crystal; space group; case; functional; remark; result; lab value
Cu1 Sn1 Ti2; P4/mmm; -; r2SCAN meta-GGA; -; "lattice parameter a 3.981 Å; cell length c 4.148 Å"; -
CoO; P63mc; -; DFT (PBEsol); not the ground state; "lattice parameter a 2.697 Å; cell length c 5.855 Å; volumetric mass density 6.749 g/cm^3; average distance from each atom to its closest neighbor 1.857 Å; minimum interatomic distance 1.857 Å"; CoO (rock salt, Fm-3m): density = 6.44 g/cm³ (303 K, X-ray density)
B2 Ca1 Co2 N1; I4/mmm; O incorporated on the N sublattice (O_{N}), substituted fraction x = 1/5; r2SCAN meta-GGA; -; "lattice parameter a 3.445 Å; cell length c 10.38 Å; mean distance between the dopant and its 2 nearest neighbours 1.563 Å; ΔV/V (per-atom volumes) -0.271 %"; -
In1 Ir2 Zr1; P4/mmm; Hf incorporated on the Zr sublattice (Hf_{Zr}), substituted fraction x = 1/8; r2SCAN meta-GGA; -; "lattice parameter a 4.324 Å; cell length c 3.660 Å; mean distance between the dopant and its 12 nearest neighbours 2.900 Å; ΔV/V (per-atom volumes) -0.166 %"; -